Simulation summary

| Formula | Symmetry | Case | Theory | Remark | Result |
|---|---|---|---|---|---|
| trigonal YOF | - | H_F center | DD-RSH-CAM | a charge may not be stable; the carriers may be the host's own | zero-phonon line (ZPL) for hole capture at q = -1 7.45 eV; dFC (hole capture, initial charge state -1) 1.33 eV; average phonon energy for hole capture in charge state -1 66 meV; Huang–Rhys factor (lower bound) for hole capture in the -1 charge state 20.2; ΔEb (classical, nonradiative hole capture, q = -1) 7.08 eV; PL peak position for radiative hole capture by the -1 charge state 6.13 eV |
| anatase TiO2 | - | Fe_Ti center | r²SCAN with HSE06 band edges | a charge may not be stable; this method missed its lab check on levels | zero-phonon line energy E_ZPL for capture of an electron by the defect with charge 0 2.09 eV; dFC (electron capture, initial charge state 0) 1.06 eV; average phonon energy ⟨ħω⟩ for electron trapping at a defect of charge 0 74 meV; lower-bound Huang-Rhys factor for capture of an electron by the defect with charge 0 14.4; classical activation energy for non-radiative electron capture by a centre of charge 0 0.25 eV; PL band width W(300 K) for electron capture by the 0 state 0.70 eV |
| B-Nb2O5 | C2/c, No. 15 | Ru_i center | r²SCAN with HSE06 band edges | a lower state may be missing; an unsure finite-size correction; a charge may not be stable | zero-phonon line energy E_ZPL for capture of an electron by the defect with charge +4 2.12 eV; dFC (electron capture, initial charge state +4) 0.70 eV; average phonon energy ⟨ħω⟩ for electron trapping at a defect of charge +4 69 meV; lower-bound Huang-Rhys factor for capture of an electron by the defect with charge +4 10.1; classical activation energy for non-radiative electron capture by a centre of charge +4 0.72 eV; PL band width W(300 K) for electron capture by the +4 state 0.56 eV |
| β-Ga2O3 | C2/m | Sr on Ga's site, on the 4i site with 6 O neighbours at a mean 2.00 Å | HSE06 | a lower state may be missing; not checked against measurements | zero-phonon line energy E_ZPL for capture of an electron by the defect with charge 0 3.32 eV; dFC (electron capture, initial charge state 0) 1.34 eV; average phonon energy ⟨ħω⟩ for electron trapping at a defect of charge 0 58 meV; lower-bound Huang-Rhys factor for capture of an electron by the defect with charge 0 22.9; classical activation energy for non-radiative electron capture by a centre of charge 0 0.74 eV; emission peak energy for radiative electron capture in charge state 0 1.99 eV |
| h-BN | P63/mmc | Gd on B's site | HSE06 | - | zero-phonon line energy E_ZPL for capture of an electron by the defect with charge +1 4.85 eV; dFC (electron capture, initial charge state +1) 0.74 eV; average phonon energy ⟨ħω⟩ for electron trapping at a defect of charge +1 107 meV; classical activation energy for non-radiative electron capture by a centre of charge +1 5.73 eV; emission peak energy for radiative electron capture in charge state +1 4.12 eV; PL band width W(300 K) for electron capture by the +1 state 0.67 eV |
| ordered Hf0.5Zr0.5O2 | Cmmm, No. 65 | Mg_i center | r²SCAN with HSE06 band edges + a polaron self-interaction correction | a lower state may be missing | zero-phonon line (ZPL) for hole capture at q = +1 4.65 eV; dFC (hole capture, initial charge state +1) 0.82 eV; average phonon energy for hole capture in charge state +1 77 meV; Huang–Rhys factor (lower bound) for hole capture in the +1 charge state 10.7; ΔEb (classical, nonradiative hole capture, q = +1) 4.47 eV; emission linewidth at 300 K for hole capture by the +1 charge state 0.62 eV |
| tetragonal rutile SnO2 | - | Pt_i center | r²SCAN with HSE06 band edges | a lower state may be missing; an unsure finite-size correction; a charge may not be stable | zero-phonon line (ZPL) for hole capture at q = +3 1.51 eV; dFC (hole capture, initial charge state +3) 1.48 eV; average phonon energy for hole capture in charge state +3 46 meV; Huang–Rhys factor (lower bound) for hole capture in the +3 charge state 32.0; ΔEb (classical, nonradiative hole capture, q = +3) 0.00 eV |
| ZrO2 | Pca21 | interstitial Ru | DD-RSH-CAM | a lower state may be missing; this method missed its lab check on levels | zero-phonon line energy E_ZPL for capture of an electron by the defect with charge +3 4.01 eV; dFC (electron capture, initial charge state +3) 0.93 eV; average phonon energy ⟨ħω⟩ for electron trapping at a defect of charge +3 75 meV; lower-bound Huang-Rhys factor for capture of an electron by the defect with charge +3 12.4; classical activation energy for non-radiative electron capture by a centre of charge +3 2.57 eV; emission peak energy for radiative electron capture in charge state +3 3.09 eV |